First-principles data

crystal; case; theory; remark; greatest recoil energy of any of the slab's Si atoms [eV]; greatest recoil energy of any of the slab's F atoms [eV]
silicon (100) (clean p(2×2) buckled-dimer starting surface, added fluorine coverage 13.5 nm⁻²); one impact of a neutral 5 eV F atom, normal incidence, aimed 0.1 Å from the highest Si atom, on a line passing 1.30 Å from an F 0.8 Å above the top and 1.50 Å from an F 0.6 Å above the top, slab at 0 K; r2SCAN molecular dynamics; "the total energy wasn't well conserved; one trajectory, not a mean"; 2.05; 2.06